Formula; Symmetry; Functional; Remark; Formation energy per atom [eV atom⁻¹]
HfTi2Pt; Ama2, #40; LDA; doubtful: it includes the strain energy of another functional's geometry; -0.63
Au2SnTe3; Cmc2_1, #36; GGA-PBEsol; -; -0.02